First-principles data

According to CCSD(T)//ωB97X-D3(BJ), the dissociative attachment reaction e⁻ + Hf(SH)4(g) → Hf(SH)3⁻(g, rearranged) + SH(g) (remark: not checked against measurements) has a thermochemical reaction threshold ΔE(0 K) of 0.48 eV.
At the r²SCAN-D4//ωB97X-D3(BJ) level, the gas-phase dissociative electron attachment e⁻ + InH2Me → InH2 + CH3⁻ (remark: not checked against measurements) shows a thermochemical reaction threshold ΔE(0 K) of 2.59 eV.